Calculated properties

NH2NH(ads) on N(CH3)2-precovered Mo(110) with a N(CH3)2 areal density of 2.7 × 10^14 cm⁻² (1.12 nm² cell) was studied in rev-vdW-DF2, where its net adsorbate charge (Bader partitioning of the electron density) equals -0.54 e, its Δφ on adsorption equals -0.42 eV and its highest harmonic wavenumber of the adsorbate equals 3323 cm-1.

Within rev-vdW-DF2, CC(O)CO adsorbed on Ir(100) is found to have a net adsorbate charge (Bader partitioning of the electron density) of -0.58 e, a work function change upon adsorption at one adsorbate per 1.19 nm² of 0.51 eV and a highest harmonic wavenumber of the adsorbate of 1767 cm-1.

Within r²SCAN+rVV10, CF2 adsorbed on the clean Ru(10-10) surface (coverage 1.09 per nm², intact) (remark: at best metastable, as a reacted form is lower in r2SCAN+rVV10) is found to have a Bader net charge on the adsorbed molecule or its fragments of -0.58 e and a ΔΦ of 0.21 eV.